Computed values

At the DD-RSH-CAM level, interstitial Ni in In4AsP3 [P-43m] (an ordered alloy) shows a dNN(Ni–P) at q = +2 of 2.46 Å and a dNN(Ni–P) at q = +1 of 2.52 Å.